When antipolar Pbca-ZrO2 with 6.25% of the host cations replaced by lanthanum and 1.56% of the oxygen sites left vacant to compensate (Zr30La2O63 SQS supercell, one configuration, matched to the polar phase's (111) plane at -1% biaxial strain, own lowest-energy orientation) is calculated with HSE06 on r²SCAN+rVV10 geometries (remark: not checked against measurements), the theoretical band gap (counting any defect levels) is 4.95 eV. We ran DFT-r2SCAN on antipolar Pbca-ZrO2 with 12.5% of the host cations replaced by gallium and 3.12% of the oxygen sites left vacant to compensate (Zr28Ga4O62 SQS supercell, one configuration, matched to the polar phase's (111) plane at -2% biaxial strain, own lowest-energy orientation) (remark: not checked against measurements) and found that its theoretical band gap (counting any defect levels) is 4.20 eV. When m-phase HfO2 (P21/c) containing barium at 6.25% and tungsten at 6.25% of all cations (fully relaxed, single Hf28Ba2W2O64 SQS) is calculated with HSE06 on r²SCAN+rVV10 geometries (remark: not checked against measurements), the theoretical band gap (counting any defect levels) is 3.91 eV. When Ca-doped wurtzite ZnO with Ca on 8.33% of cation sites (Zn44Ca4O48 SQS (one configuration), (0001) film strained biaxially by +3%, homogeneous +P to -P or reverse switching through the layered hexagonal structure) is calculated with HSE06 on r²SCAN+rVV10 geometries, the theoretical band gap (at the transition state) is 3.09 eV. We ran r²SCAN+rVV10 on polar Pca2₁ Hf0.5Zr0.5O2 containing Tm on 6.25% of cation sites together with compensating O-site vacancies on 1.56% of O sites (fully relaxed, single Hf15Zr15Tm2O63 SQS) (remark: not checked against measurements; 4f levels left out) and found that its theoretical band gap (counting any defect levels) is 3.79 eV. We ran DFT (LDA) on Be/Zr co-substituted GaN in the layered hexagonal phase, kept flat, with cation-site fractions of 25% and 25%, respectively (fully relaxed, single Ga24Be12Zr12N48 SQS) (remark: the same calculation in HSE06 missed its lab check) and found that its theoretical band gap (counting any defect levels) is 0.83 eV. We ran HSE06 on r²SCAN+rVV10 geometries on Ce-doped layered hexagonal Zn0.67Mg0.33O with charge-compensating cation vacancies (Ce on 2.08%, vacancies on 2.08% of cation sites), layers held flat (fully relaxed, single Zn30Mg16CeO48 SQS) (remark: this method missed its lab check) and found that its theoretical band gap (counting any defect levels) is 3.17 eV. We ran DFT (LDA) on an AbC BcA parallel bilayer of CdI2-structured PbBr2 (stacking notation starts at the bottom, capitals mark anions) (remark: not checked against measurements) and found that its theoretical band gap is 2.44 eV. We ran r²SCAN+rVV10 on ZB ZnO containing silicon dopants on 2.08% of cation sites and compensating cation vacancies at a site fraction of 2.08% (fully relaxed, single Zn46SiO48 SQS) (remark: the same calculation in HSE06 missed its lab check) and found that its theoretical band gap (counting any defect levels) is 1.01 eV. We ran HSE06 on r²SCAN+rVV10 geometries on wurtzite AlN alloyed with Zn and Ti at 8.33% and 8.33% of the cation sites, respectively ((0001) film, 0% biaxial strain, one Al40Zn4Ti4N48 SQS, lowest-barrier unconstrained switching path found, 48 f.u.) and found that its theoretical band gap (at the transition state) is 2.96 eV. When HfO2:Y,H (Pbcn, Y cation fraction 6.25%, H anion fraction 3.12%) (fully relaxed, single Hf30Y2O62H2 SQS) is calculated with HSE06 on r²SCAN+rVV10 geometries (remark: not checked against measurements), the theoretical band gap (counting any defect levels) is 6.39 eV. We ran HSE06 on r²SCAN+rVV10 geometries on perovskite BaTiO3 with 4 Ca for Ba and 4 Zr for Ti in 8 formula units (one quasi-random cell, stress-free, space group P1) (remark: not checked against measurements) and found that its theoretical band gap is 4.14 eV. When the wurtzite polymorph of AlN with P substituting for 8.33 of every 100 anions (mechanically free, Al48P4N44 cell, homogeneous polarity inversion along the layered hexagonal pathway) is calculated with HSE06 on r²SCAN+rVV10 geometries, the theoretical band gap (at the transition state) is 3.86 eV. When Hf0.5Zr0.5O2 in space group Pca2₁ (No. 29) ((011)-oriented film at 0% epitaxial strain, biaxial, one Hf16Zr16O64 special quasirandom structure, uniform switching through the Pbcm phase, oxygen ions passing through the cation planes) is calculated with HSE06 on r²SCAN+rVV10 geometries, the theoretical band gap (at the transition state) is 5.72 eV. When polar Pca2₁ ZrO2 containing Be on 3.12% of cation sites together with compensating O-site vacancies on 1.56% of O sites ((111)-oriented film at -2% epitaxial strain, biaxial, one Zr31BeO63 special quasirandom structure, uniform switching through the Pbcm phase, oxygen ions passing through the cation planes) is calculated with HSE06 on r²SCAN+rVV10 geometries, the theoretical band gap (at the transition state) is 4.69 eV. When polar Pca2₁ HfO2 containing Er on 6.25% of cation sites together with compensating O-site vacancies on 1.56% of O sites (Hf30Er2O63 SQS (one configuration), (001) film strained biaxially by +2%, collective polarization reversal with role reversal of polar and spacer layers) is calculated with HSE06 on r²SCAN+rVV10 geometries (remark: 4f levels left out), the theoretical band gap (at the transition state) is 5.02 eV.